Computed values

We ran PBEsol on HSE06 geometries on a nearest-neighbor V_Si–V_Si pair in diamond cubic Si (charge +1, spin 1/2, about C2h symmetry, nucleus: Si with 3 Si at 2.33 to 2.34 Å, with the most spin, mean of 2 alike) (remark: the ground state is unsure; not the lowest state that a search found; the isotropic part lacks core polarization) and found that its A_iso(²⁹Si) is -148 MHz and its anisotropic ²⁹Si hyperfine constant b (A∥ = a + 2b) is -26.5 MHz.